DFT results

| Compound | Space group | System | Method | Result |
|---|---|---|---|---|
| Hf2Au3Zn | P4mm | - | DFT-PBEsol | lowest zone-center optical phonon frequency (negative if imaginary) 56.22 cm-1 |
| CdZrF6 | Fm-3m | at 16 GPa | DFT-PBEsol | lowest zone-center optical phonon frequency (negative if imaginary) -148.2 cm-1; orientationally averaged electronic relative permittivity ε<sub>r</sub>,∞ 2.213; static refractive index n(0) averaged over directions 1.488; optical birefringence (extraordinary minus ordinary) 0.000 |
| CdZnMg<sub>2</sub>Se<sub>4</sub> | #8 | +3% biaxial strain in the (010) plane, other dimensions held | DFT-PBEsol | lowest zone-center optical phonon frequency (negative if imaginary) 47.20 cm-1 |
| NiTi<sub>3</sub>Co<sub>4</sub> | #229 | - | DFT-PBEsol | lowest zone-center optical phonon frequency (negative if imaginary) -80.33 cm-1 |
| InZnTi<sub>4</sub>O<sub>2</sub> | #187 | +2.4% biaxial strain in the (10-10) plane, other dimensions held | DFT-PBEsol | lowest zone-center optical phonon frequency (negative if imaginary) 67.23 cm-1 |
| BiGaMg<sub>2</sub>O<sub>6</sub> | #146 | -1.5% biaxial strain in the (10-10) plane | DFT-r2SCAN | lowest zone-center optical phonon frequency (negative if imaginary) 183.8 cm-1; orientationally averaged electronic relative permittivity ε<sub>r</sub>,∞ 4.533; static refractive index n(0) averaged over directions 2.129 |
| CuBa<sub>2</sub>O<sub>2</sub>F | #166 | - | PET-OMAD-S (machine-learned potential) | lowest zone-center optical phonon frequency (negative if imaginary) 45.57 cm-1 |
| stannite-type HgCu<sub>2</sub>SiTe<sub>4</sub> | - | +2% biaxial strain in the (110) plane | DFT-PBEsol | lowest zone-center optical phonon frequency (negative if imaginary) 36.12 cm-1 |
| Al<sub>3</sub>InP<sub>2</sub>Sb<sub>2</sub> | #8 | +2% biaxial strain in the (001) plane, other dimensions held | DFT-r2SCAN | lowest zone-center optical phonon frequency (negative if imaginary) 59.39 cm-1 |
| AlScO<sub>3</sub> | #11 | +3% biaxial strain in the (100) plane, other dimensions held | DFT-r2SCAN | lowest zone-center optical phonon frequency (negative if imaginary) 126.5 cm-1; orientationally averaged electronic relative permittivity ε<sub>r</sub>,∞ 3.330; static refractive index n(0) averaged over directions 1.825 |
| KMg<sub>4</sub>SbBi<sub>2</sub> | #123 | +1.6% uniaxial strain along [001] | DFT-HSE06 | lowest zone-center optical phonon frequency (negative if imaginary) 41.56 cm-1 |
| PbZrSrO<sub>5</sub> | #2 | on the lattice of CaZrPbO5 | DFT-PBEsol | lowest zone-center optical phonon frequency (negative if imaginary) -59.82 cm-1; orientationally averaged electronic relative permittivity ε<sub>r</sub>,∞ 5.431; static refractive index n(0) averaged over directions 2.330 |